Computed values

Within r²SCAN+SOC, a (110) slab of tetragonal Al1 Zn3 Zr4 in No. 123 (6.5 Å thick layer) is found to have an electronic density of states near the Fermi level (within about 0.2 eV) of 1.063 states/eV per atom.
Within HSE06, a (101) slab of tetragonal La3 N6 Ti2 in No. 139 (7.7 Å thick layer) is found to have a work function of 4.20 eV.
Within mBEEF, a (110) film of MgScAu2 (about 9 Å thick, with Cu for the outermost Au) is found to have an electronic density of states near the Fermi level (within about 0.2 eV) of 0.540 states/eV per atom.
A (010) slab of tetragonal Ag1 Cl7 Cs2 in No. 139 (11.3 Å thick layer) was studied in HSE06, where its ionisation energy equals 7.56 eV.
tetragonal Mg2 Sr1 Zn2 in No. 139 was studied in r²SCAN, where its cell volume per atom equals 24.0 Å³ per atom.
Within r²SCAN, a (10-10) slab of hexagonal Ca1 Pd2 Sn1 in No. 194 (3.9 Å thick layer) is found to have a calculated electronic band gap of 0.00 eV.
A (010) slab of orthorhombic Mo1 Ti1 in No. 59 (4.7 Å thick layer) was studied in PBEsol, where its electronic density of states near the Fermi level (within about 0.2 eV) equals 1.146 states/eV per atom.
tetragonal B1 Ca1 Co2 P1 in No. 107 was studied in SevenNet-l3i5 (machine-learned potential) (remark: without LO-TO splitting), where its ω_max(Γ) equals 539 cm-1.
As at the Pd position in tetragonal Pd1 Ta1 in No. 129 (1/16 substitution) was studied in SG4, where its substitutional energy equals 0.49 eV.
Within HSE06, orthorhombic Co5 Ge4 Hf1 Pd1 in No. 38 is found to have a formation energy from the elements of -0.08 eV/atom.
Within N12, a neutral Y-on-Au antisite in YRhAu2 in I4/mmm (36-atom cell) is found to have an electronic density of states near the Fermi level (within about 0.4 eV) of 0.366 states/eV per atom.
Within r²SCAN, a (100) slab of tetragonal In1 Pu2 Rh2 in No. 127 (3.7 Å thick layer) is found to have a magnetic moment of 2.19 μ_B/atom.